{"formula": "bare Ta(110) slab", "case": "surface Ta atom (bonded to H and 10 Ta, and to N and Si of the adsorbate; 0.2 Å above the adsorbate-free surface's top heavy atom) beside reacted trisilylamine (split into H3NSi3 (on Ta) and 6 × H (on Ta)), coverage 0.81 per nm²", "xc": "r2SCAN ΔSCF on r2SCAN+rVV10 geometries", "remark": "its lab check passed, but had no case like this; other products may be lower", "binding energy of the Ta 4f7/2 photoemission line (zero at the Fermi level, calibrated using one measured line) [eV]": 22.52, "Ta 4f7/2 BE shift from the substrate signal [eV]": 0.95, "Ta 4f7/2 CLS in the initial-state approximation, relative to the substrate peak [eV]": 0.97, "relaxation contribution to the Ta 4f7/2 chemical shift with respect to the substrate peak [eV]": -0.02}
{"formula": "clean cubic TaN(100) in a distorted geometry", "case": "surface Ta atom (bonded to 5 N, and to Sn of the adsorbate; 0.7 Å below the adsorbate-free surface's top heavy atom) beside reacted Sn(NMe2)4 (split into C6H18N3Sn (on Ta) and C2H6N (on Ta)), coverage 0.65 per nm²", "xc": "PBEsol ΔSCF on r2SCAN+rVV10 geometries", "remark": "its lab check passed, but had no case like this; the thin slab distorts; the surface is metastable, as it has a lower form; the slab is probably too thin, so it may be 0.4 eV off; its calibration, in a metal, may not carry over; other products may be lower", "binding energy of the Ta 4f7/2 photoemission line (zero at the Fermi level, calibrated using one measured line) [eV]": 23.61}